DFT results

At the r2SCAN level, a neutral S vacancy (VS) (next to 3 Cu and 1 In) in CuInS2 (copper indium disulfide) (R3m) (28-atom simulation cell) shows a mean outward shift of the defect site's first shell of neighbours of 0.075 Å and a largest shift of a host atom of 1.268 Å.
According to rVV10, a neutral V-on-Pt antisite in VSn2Pt2Se10 (P-3m1) (45-atom cell) has a mean outward shift of the defect site's first shell of neighbours of -0.001 Å and a largest shift of a host atom of 0.199 Å.
According to r2SCAN, a neutral N vacancy (VN) (site 6 of 8) in InN8Sc6Y (R3m) (48-atom simulation cell) has a mean outward shift of the defect site's first shell of neighbours of 0.057 Å and a largest shift of a host atom of 0.129 Å.
At the r²SCAN+D3(BJ) level, a neutral Se vacancy (VSe) (site 1 of 3) in Pt3S2Se3Te (P3m1) (36-atom simulation cell) shows a mean outward shift of the defect site's first shell of neighbours of 0.129 Å and a largest shift of a host atom of 0.232 Å.
At the r2SCAN level, a neutral Sn vacancy (VSn) (next to 4 Ge) in Ge2SiSn (Amm2) (32-atom simulation cell) (remark: doubtful: the cell, or its vacuum, may be too small for this result) shows a mean outward shift of the defect site's first shell of neighbours of 0.179 Å and a largest shift of a host atom of 0.772 Å.
According to r2SCAN, a neutral S vacancy (VS) (site 1 of 2) in CdCu2S3SeSn (Cm) (32-atom simulation cell) has a mean outward shift of the defect site's first shell of neighbours of 0.180 Å and a largest shift of a host atom of 0.686 Å.
At the r2SCAN level, a neutral Y vacancy in Y3NiIn3Si2 (P31m) (27-atom cell) shows a mean outward shift of the defect site's first shell of neighbours of -0.043 Å and a largest shift of a host atom of 0.161 Å.
According to r2SCAN, a neutral Au vacancy (VAu) in AuCo3N (Pm-3m) (35-atom simulation cell) has a mean outward shift of the defect site's first shell of neighbours of -0.016 Å and a largest shift of a host atom of 0.023 Å.
At the r2SCAN level, a neutral Ag vacancy (next to 9 Ag and 3 Au) in AuAg3 (C2/m) (36-atom cell) shows a mean outward shift of the defect site's first shell of neighbours of -0.038 Å and a largest shift of a host atom of 0.059 Å.
According to r2SCAN, a neutral Hf-on-Al antisite in Hf3PdNiAuAl3 (P3) (27-atom cell) has a mean outward shift of the defect site's first shell of neighbours of 0.053 Å and a largest shift of a host atom of 0.099 Å.
According to r2SCAN, a neutral O vacancy (VO) in CdCu3Fe4O12 (Im-3) (40-atom simulation cell) has a mean outward shift of the defect site's first shell of neighbours of 0.077 Å and a largest shift of a host atom of 0.185 Å.
According to r2SCAN, a neutral Al vacancy (VAl) (next to 10 Al) in Al11LaPd (P-1) (26-atom simulation cell) has a mean outward shift of the defect site's first shell of neighbours of -0.056 Å and a largest shift of a host atom of 0.139 Å.
At the r2SCAN level, a neutral Cu vacancy (8-fold site) in LaCu6Si2 (P4/mmm) (36-atom cell) shows a mean outward shift of the defect site's first shell of neighbours of -0.113 Å and a largest shift of a host atom of 0.113 Å.
According to r2SCAN, a neutral Pt vacancy in Pt2Pd3Cu (P4/mmm) (54-atom cell) has a mean outward shift of the defect site's first shell of neighbours of -0.056 Å and a largest shift of a host atom of 0.073 Å.
According to HSE06, a neutral Br vacancy (VBr) in Br6CdCsSc (P312) (27-atom simulation cell) has a mean outward shift of the defect site's first shell of neighbours of 0.388 Å and a largest shift of a host atom of 0.501 Å.
At the r2SCAN level, a neutral Al vacancy (VAl) (12-fold site) in Al2Fe (Fd-3m) (24-atom simulation cell) shows a mean outward shift of the defect site's first shell of neighbours of -0.072 Å and a largest shift of a host atom of 0.162 Å.
According to r2SCAN, a neutral Sb-on-Bi antisite in Sr3Pd6Bi2Sb (P-3m1) (36-atom cell) has a mean outward shift of the defect site's first shell of neighbours of 0.025 Å and a largest shift of a host atom of 0.105 Å.
According to r2SCAN, a neutral Cl vacancy (VCl) (4-fold site) in BBrCl4Sc4 (C2/m) (30-atom simulation cell) has a mean outward shift of the defect site's first shell of neighbours of -0.087 Å and a largest shift of a host atom of 0.108 Å.
According to r2SCAN, a neutral Ir-on-Y antisite in YScIrNi (F-43m) (32-atom cell) has a mean outward shift of the defect site's first shell of neighbours of -0.165 Å and a largest shift of a host atom of 0.274 Å.
At the r2SCAN level, a neutral Zn vacancy (VZn) in N3ZnZr4 (P6_3/mmc) (48-atom simulation cell) shows a mean outward shift of the defect site's first shell of neighbours of -0.022 Å and a largest shift of a host atom of 0.068 Å.
According to r2SCAN, a neutral In antisite on the Ga site (InGa) (next to 2 P and 2 Sb) in Ga2InP2Sb (Cm) (36-atom simulation cell) has a mean outward shift of the defect site's first shell of neighbours of 0.137 Å and a largest shift of a host atom of 0.164 Å.
According to r2SCAN, a neutral Ir antisite on the Zr site (IrZr) in IrPt3Si4Zr2 (P-4m2) (40-atom simulation cell) has a mean outward shift of the defect site's first shell of neighbours of -0.041 Å and a largest shift of a host atom of 0.154 Å.
According to r2SCAN, a neutral Ti vacancy (8-fold site) in Ti2Ni2Cu2InAl (P-4m2) (32-atom cell) has a mean outward shift of the defect site's first shell of neighbours of -0.404 Å and a largest shift of a host atom of 0.894 Å.
According to r2SCAN, a neutral Ta vacancy (VTa) in MoN6TaW4 (P3m1) (48-atom simulation cell) has a mean outward shift of the defect site's first shell of neighbours of -0.216 Å and a largest shift of a host atom of 1.721 Å.